DFT results

GGA-PBEsol run on RhAl (Pm-3m), Ti on Rh's site (remark: not checked against measurements; it's magnetic in only some functionals) finished: defect formation energy relative to the lowest-energy Ti site at the Rh-rich limit where a native defect becomes spontaneous = 4.01 eV, defect formation energy relative to the lowest-energy Ti site at the Al-rich limit where a native defect becomes spontaneous = 0.33 eV, E_f − E_f,min for Ti sites at mid-range chemical potentials = 2.17 eV
r2SCAN+rVV10 with PBEsol's Born charges and ε∞ run on defective SrTiO3 (perovskite, 8 f.u. cell, 1 Ti vacancy + 2 O vacancies), 0 K clamped monodomain response, lowest-energy atomic arrangement found, zero-stress geometry in P1, axes apc ≤ bpc ≤ cpc (remark: this method missed its lab check; the cell is polar, so this may be a frozen ferroelectric's response; omits the quantum motion that keeps real SrTiO3 non-polar) finished: εr along a between E = −1 and +1 MV/cm = 88.1, ΔPa at E = 1 MV/cm (stiffer polarity) = 7.60 μC cm⁻², capacitive energy density at an a-axis electric field of 1 MV/cm with the stiffer polarity = 3.62 J/cm³, electric-field-induced polarisation at 1 MV/cm along the softer of the ±a directions = 7.82 μC cm⁻², stored energy density at 1 MV/cm along a (softer field polarity) = 3.71 J/cm³
rev-vdW-DF2//r2SCAN+rVV10 run on F-terminated m-HfO2(-111) (18.3 F nm⁻²), reaction Hf* + 4 F* + Sn(acac)2(g) → Hf vacancy + HfF3(acac)(g) + SnF(acac)(g) at a top Hf atom (originally bonded to already come out onto the surface, 6.3 Å from its site, and has 6 F), reconstructed surface, 1.31 nm² cell (remark: r2SCAN+rVV10 missed its lab check on which materials etch; the surface has many rebuilt forms, and lower ones may exist; the surface is metastable, as it has a lower form) finished: ΔE_rxn per atom removed (overall reaction) = 1.81 eV
r2SCAN+rVV10 run on amorphous Si3N4 surface with 4.3 NH2 nm⁻² and 4.3 NH nm⁻², H2 adsorbed on a full inhibitor layer of butanoic acid (bound by nPrCOOH + NH2* → C4H7O2* + NH3; 4.3 per nm²), 1.16 nm² supercell (remark: this method missed its lab check on layers' densities and losses; one patch of a glass that a learned potential made; the slab has a lower form) finished: ΔE_ads for the molecularly adsorbed state (negative = stable) = -0.09 eV
GGA-PBEsol run on monoclinic Ga2O3, Ga-vacancy-assisted migration of Ga-site Al, path: the lowest for long-range travel along one line, charge -3 (remark: depends on the cell's size; not checked against measurements) finished: diffusion energy barrier = 2.36 eV
DFT-LDA run on titanium-doped zinc blende Al0.67Sc0.33N, 18.8% of cation sites, with vacancy compensation on 6.25% of cation sites, unstressed, disorder represented by a single Al20Sc16Ti9N48 quasirandom cell (remark: the same calculation in HSE06 missed its lab check) finished: calculated energy gap (counting any defect levels) = 0.83 eV
HSE06 (partly with r2SCAN force constants) + T-matrix and Boltzmann transport run on wurtzite ZnO (P63mc), In on Zn's site, charge +1, no free-carrier scattering, 1e20 defects/cm³ (remark: the same calculation in r2SCAN missed its lab check on dopants that give free carriers; the defect's scattering is probably a little low; the longest shear waves are probably too slow) finished: mean inverse phonon lifetime at 0.5 THz from defect-induced force-constant changes alone = 0.0058 ns⁻¹, mean inverse phonon lifetime at 1 THz from defect-induced force-constant changes alone = 0.092 ns⁻¹
RPBE on r2SCAN geometries run on TiN (Fm-3m, #225), Li diffusing by the vacancy mechanism, substitutional on the Ti site, paired with V_Ti (remark: not checked against measurements; activation energies built on it missed their lab check) finished: migration energy for three-dimensional diffusion = 3.04 eV, highest transition-state energy among the impurity hops, referenced to the ground-state impurity–vacancy complex = 1.56 eV
GGA-PBEsol run on bare Ru(0001), band of the antisymmetric Ru-N stretch of NH2 bonded to two Ru (one mode per cell) at the reacting site after the step NH3 → NH2* + H* (NH3 dissociates at a bond to H), 1.0 nm² cell (remark: the product may have lower forms) finished: average length of the bonds undergoing the stretching vibration = 2.089 angstrom
r2SCAN + transition-state theory run on an O vacancy holding two H in amorphous In-Zn oxide (In:Zn = 5:1), mean over sites (remark: a learned potential made the glass; not checked against measurements) finished: log₁₀ Γ (Γ in s⁻¹), minimum-barrier H hop between metal sites, charge 0, T = 100 °C = 3.6, log₁₀ Γ (Γ in s⁻¹), minimum-barrier H hop between metal sites, charge 0, T = 250 °C = 6.4, log₁₀ Γ (Γ in s⁻¹), minimum-barrier H hop between metal sites, charge 0, T = 400 °C = 7.9
BEEF-vdW on rescaled rev-vdW-DF2 geometries run on one substitutional nitrogen atom on the molybdenum sublattice 4.6 Å below the hexagonal MoSi2(10-11) surface terminated by silicon, N shifts off the site during geometry optimization (remark: the same calculation in rev-vdW-DF2 missed its lab check on pure metals) finished: formation energy of substitutional N at the Mo site relative to NH3(g) − 3/2 H2(g) and Mo(s) = 4.68 eV
HSE06 on r2SCAN geometries run on amorphous InGaZnO4 (a-InGaZnO4), O atom (bonded to 3 In and 1 Zn; 2.46 Å from the defect) at an O vacancy holding one H (charge -1; as H on metal; the missing O was bonded to 2 In and 1 Zn; nearest metals In at 2.0 Å, In at 2.1 Å, Zn at 2.4 Å, Ga at 2.8 Å and Ga at 2.9 Å) (remark: such values missed their lab check; a learned potential made the glass; metals trap two of the electrons, and in HSE06 such forms are almost never as stable as charge +1) finished: electric quadrupole coupling constant C_Q of the O-17 nucleus = -2.80 MHz
r2SCAN ΔSCF run on sapphire (Al2O3), Ge–Si defect pair (Ge_Al–Si_Al), charge -2, atom: Ge with 3 O at 2.01 Å, 1 Si at 2.21 Å and 1 Al at 2.56 Å, part of the defect (remark: such values missed their lab check) finished: ΔEB(Ge 2p) relative to Ge_Al (q = +1) = -4.51 eV, initial-state contribution to the Ge 2p core-level shift relative to substitutional Ge on the Al site in charge state +1 = -3.95 eV, final-state screening term in ΔEB(Ge 2p) relative to Ge_Al(q = +1) = -0.56 eV
r2SCAN+rVV10 run on H/Ge(100)-(2×1) with H-Ge-Ge-H dimers, etch step (*Ge)2(*GeH)GeF + HCl(g) → (*Ge)2GeClF + *GeH2 (HCl breaking the Ge-Ge dimer bond), 1.28 nm² surface cell finished: Ge-Cl distance at the transition state (a bond that the reaction forms) = 2.73 Å, Ge-H distance at the transition state (a bond that the reaction forms) = 2.10 Å, scissile Cl–H bond length in the transition structure = 1.39 angstrom, scissile Ge–Ge bond length in the transition-state geometry = 3.13 angstrom, transition-state imaginary frequency ν‡ (lower limit) = 231 cm-1
DFT-LDA run on perovskite polymorph of SrTiO3, coherently strained (001) film, biaxial ε∥ = -1%, I4cm symmetry (remark: not checked against measurements) finished: strain energy with respect to the stress-free structure = 6.8 meV per formula unit, average in-plane normal stress (positive in tension) = -2.6 GPa
RPBE//rev-vdW-DF2 run on NH2NH adsorbed on Rh(111) precovered with 4.0 NH per nm², 1.01 nm² cell (remark: the same calculation in rev-vdW-DF2 missed its lab check on clean surfaces) finished: formation energy (reference species: NH3(g), H2(g)) = 2.00 eV, ΔE_ads relative to the clean surface (positive = weaker adsorption) = 0.50 eV
a collision-limit estimate on ωB97M(2)//PBE0-D3(BJ) run on the gas-phase reaction [Ti(OMe)4]2 → 2 Ti(OMe)4 (remark: not checked against measurements) finished: upper-limit estimate of log10(k∞ / s⁻¹) at T = 200 °C = 8.7, upper-limit estimate of log10(k∞ / s⁻¹) at T = 300 °C = 10.6, upper-limit estimate of log10(k∞ / s⁻¹) at T = 400 °C = 11.9
PBE0-D3(BJ)//ωB97X-D3(BJ) run on In(CF3)2 + CF3 dissociation channel of the isolated In(CF3)3 molecule (remark: not checked against measurements) finished: ΔE_diss(0 K) = 2.27 eV
r2SCAN+rVV10 run on Mo(110) with 3.6 Br per nm² on its terrace, etch step *MoBr3 + *Br → MoBr4(g) (the Mo is an adatom, and takes Br from the terrace), 1.12 nm² cell (remark: not checked against measurements; the initial surface has a lower form; the open-shell product is less sure) finished: ΔE_rxn including desorption of the products = 6.23 eV
PBE0-D3(BJ)//ωB97X-D3(BJ) run on gas-phase dissociative electron attachment e⁻ + CoCl2(NHMe2) → CoCl(NHMe2)⁻ (as loosely held pieces) + Cl (remark: not checked against measurements) finished: minimum energy thermochemically required for the reaction at 0 K = 3.78 eV
transition-state theory on optB88-vdW//r2SCAN+rVV10 (no better than guessing on published processes) run on clean TiN(100) versus amorphous SiO2 with a surface OH density of 4.1 per nm², initial uptake of HfCl4 after the inhibitor butanal (100 Pa; a full layer wherever it stays), precursor partial pressure 10 Pa (remark: r2SCAN+rVV10 missed its lab check on sticking probabilities; first steps on ideal surfaces, not a film's selectivity; one patch of a glass that a learned potential made; the limits are for a further step that takes 1 s or no time; the slab has a lower form; this approach missed its lab check on selectivity; uptake on TiN(100) may be too high) finished: lower limit of log10 of the uptake rate on TiN(100) over that on SiO2 at 150 °C = -3.8, lower limit of log10 of the uptake rate on TiN(100) over that on SiO2 at 250 °C = -6.4, lower limit of log10 of the uptake rate on TiN(100) over that on SiO2 at 350 °C = -8.0, upper bound on log10(r_TiN(100)/r_SiO2) at 150 °C = -0.2, upper bound on log10(r_TiN(100)/r_SiO2) at 250 °C = -0.9, upper bound on log10(r_TiN(100)/r_SiO2) at 350 °C = -1.4
r2SCAN+rVV10 run on Cl2 adsorbed on bare Si(100), with buckled dimers (p(2×2)), coverage 0.85 per nm², reacted: split into 2 × Cl (on Si), 1 Cl-Cl bond opened finished: ΔEc,nl on adsorption (nonlocal dispersion term) = -0.16 eV
GGA-PBEsol run on NiSi (Pnma, #62), B randomly substituted for Si, defect-to-lattice-site ratio 6.2:100, corresponding to 12% of the silicon positions (remark: a cell changed shape, which a film might not allow) finished: d_min(B–B) = 2.39 angstrom, minimum interatomic distance r_min for B-Si pairs = 2.36 angstrom, minimum interatomic distance r_min for B-Ni pairs = 2.02 angstrom, d_min(Si–Si) = 2.50 angstrom, minimum interatomic distance r_min for Si-Ni pairs = 2.18 angstrom, d_min(Ni–Ni) = 2.40 angstrom
a collision-limit estimate on ωB97M-V//PBE0-D3(BJ) run on gas-phase reaction [In(NCO)3]2 → 2 In(NCO)3 (remark: not checked against measurements) finished: upper-limit estimate of log10(k∞ / s⁻¹) at T = 200 °C = -0.5, upper-limit estimate of log10(k∞ / s⁻¹) at T = 300 °C = 2.9, upper-limit estimate of log10(k∞ / s⁻¹) at T = 400 °C = 5.2